With r2SCAN, we obtain for monoclinic SrCa2Ag2Zn (C2/m, #12) an average volume per atom of 26.4 Å^3/atom.